Simulation summary

According to hybrid DFT (HSE06), trigonal CsScSe2O8 in P-3m1, #164 has an absorption edge at α = 10 μm⁻¹ of 6.536 eV, a R(589 nm) of 5.808 %, a RI at 589 nm of 1.635, an imaginary part of the refractive index at 589 nm of 0.000, a RI at 193 nm of 2.073 and an imaginary part of the refractive index at 193 nm of 0.086.
According to DFT (r2SCAN), tetragonal Ca2K3F7 in I4/mmm, #139 has an absorption edge at α = 10 μm⁻¹ of 8.369 eV, a R(589 nm) of 2.873 %, a RI at 589 nm of 1.408, an imaginary part of the refractive index at 589 nm of 0.000, a RI at 193 nm of 1.519 and an imaginary part of the refractive index at 193 nm of 0.000.
According to DFT (PBEsol), monoclinic ordered Al0.75Ga0.25O in C2, #5 has an absorption edge at α = 10 μm⁻¹ of 2.530 eV, a R(589 nm) of 17.82 %, a RI at 589 nm of 2.461, an imaginary part of the refractive index at 589 nm of 0.000, a RI at 193 nm of 2.106 and an imaginary part of the refractive index at 193 nm of 0.803.
At the DD-r2SCANH level, SrBi2O6 in P-31m (+3% uniaxial strain along [11-20]) shows an absorption edge at α = 10 μm⁻¹ of 4.015 eV, a R(589 nm) of 11.21 %, a RI at 589 nm of 2.007, an imaginary part of the refractive index at 589 nm of 0.000, a RI at 193 nm of 1.973 and an imaginary part of the refractive index at 193 nm of 0.514.
According to r2SCAN+rVV10, orthorhombic InB3N2P2 in Pmm2, #25 (+3% biaxial strain in the (010) plane, other dimensions held) has an absorption edge at α = 10 μm⁻¹ of 1.074 eV, a R(589 nm) of 32.84 %, a RI at 589 nm of 2.998, an imaginary part of the refractive index at 589 nm of 1.368, a RI at 193 nm of 2.697 and an imaginary part of the refractive index at 193 nm of 0.690.
At the r2SCAN+D3(BJ) level, hexagonal ordered In0.25Al0.75Te in P63mc, #186 shows an absorption edge at α = 10 μm⁻¹ of 2.749 eV, a R(589 nm) of 27.86 %, a RI at 589 nm of 3.235, an imaginary part of the refractive index at 589 nm of 0.034, a RI at 193 nm of 1.149 and an imaginary part of the refractive index at 193 nm of 2.457.
At the DD-RSH-CAM level, trigonal KCsTeF6 in P312, #149 (+3.6% shear strain between [0001] and [11-20]) shows an absorption edge at α = 10 μm⁻¹ of 8.531 eV, a R(589 nm) of 2.737 %, a RI at 589 nm of 1.397, an imaginary part of the refractive index at 589 nm of 0.000, a RI at 193 nm of 1.505 and an imaginary part of the refractive index at 193 nm of 0.000.
According to revPBE0, monoclinic BaSb3 in P21/c, #14 has an absorption edge at α = 10 μm⁻¹ of 1.870 eV, a R(589 nm) of 45.06 %, a RI at 589 nm of 4.747, an imaginary part of the refractive index at 589 nm of 1.240, a RI at 193 nm of 1.085 and an imaginary part of the refractive index at 193 nm of 2.410.